Calculations on a substitutional lead impurity at the palladium site (PbPd) in beta-PdCu (1 of 16 replaced) with r2SCAN+SOC (remark: doubtful) yield a DOS near EF (about ±0.4 eV) of 0.509 states/eV per atom.